cassiterite (SnO2), hydrogen-hydrogen pair (H_i–H_i) | PBE0 | binding energy (positive if bound) for H_i⁺¹ + H_i⁺¹ -> (H_i–H_i)⁺² -0.31 eV